DFT results

Q: What does r²SCAN give for ZnInAlS4 [I-4] (-3% biaxial strain in the (100) plane) (remark: without LO-TO splitting)?
A: The ω_max(Γ) is 463 1/cm.

Q: What does HSE give for AlAs2Ga2InSb2 [#8] (-3% uniaxial strain along [001])?
A: The calculated VBM–CBM gap is 0.83 eV.

Q: What does vdW-DF-cx give for Al2Cs2SSe3 [#6] (remark: doubtful: it includes the strain energy of another functional's geometry)?
A: The ΔHf is -1.23 eV per atom.

Q: What does GGA-PBEsol give for Zr2S [P63/mmc] (remark: without LO-TO splitting)?
A: The ω_max(Γ) is 330 1/cm.

Task: estimate the r2SCAN+D3(BJ)+SOC result for MgRb2Se4Th [#10].
Answer: ΔHf -1.72 eV per atom

Q: What does LAK give for AlPt2SiSr [#119]?
A: The average volume per atom is 19.9 Å3/atom.

Measurements on unstrained Sr2Ta2O7 (Cmcm) find a band gap of 4.55 eV (powder).
Task: estimate the evGW0@r2SCAN result for Sr2Ta2O7 (strontium pyrotantalate) [#63] (+1.12% shear strain between [100] and [001]).
Answer: calculated direct band gap 5.036 eV

Q: What does SevenNet-0 (machine-learned potential) give for GaSiTi [#63] (remark: without LO-TO splitting)?
A: The ω_max(Γ) is 317 1/cm.